According to PBEsol, BaCrSe3 (space group Pm-3m) (on the lattice of BaMoSe3) has a net moment of 0.5 μB/atom.